We ran PET-MAD-S 1.6 (machine-learned potential) on InAuCuBi (P3m1) and found that its enthalpy of formation is -0.06 eV atom⁻¹.

When Ga2 S1 Se1 Te1 (No. 9) is calculated with r²SCAN, the bulk modulus B0 is 30 GPa.

When a Se-for-As substitution in As2 Sr4 Te1 (No. 141) (substitution level 1/8) is calculated with MS0 (remark: doubtful: it includes the strain energy of another functional's geometry), the substitution energy is -0.75 eV.

When the (001) surface plane of Po1 Se3 (No. 229) (d_slab = 17.6 Å) is calculated with PBEsol, the surface energy σ is 0.30 J m-2.

We ran r²SCAN on a Na-for-Ca substitution (site 2 of 2) in Bi1 Ca1 O3 (No. 146) (25% Na substitution) and found that its total magnetic moment per cell is 1 Bohr magnetons and its largest on-site spin moment is 0.170 Bohr magnetons.

When the (101) surface plane of C1 Co4 Ga2 Mn2 (No. 139) (d_slab = 8.4 Å) is calculated with PBEsol, the average nearest-neighbor distance ⟨dNN⟩ is 2.019 angstrom, the film thickness measured between the outermost atomic centers is 6.780 angstrom and the minimum nearest-neighbour distance is 1.864 angstrom.

When a neutral Pu vacancy (4-fold site) in Al1 Pu3 (No. 99) (32 atoms per supercell) is calculated with PBEsol, the average outward movement of the atoms coordinating the defect site is -0.146 angstrom and the maximum atomic displacement in the host lattice is 0.146 angstrom.

When a neutral Ba interstitial in Al4 Ba1 O8 Sr1 (No. 162) (42 atoms per supercell) is calculated with DD-PBE0, the computed largest Eg near the Fermi energy is 6.210 eV and the computed HOMO-LUMO gap is 1.608 eV.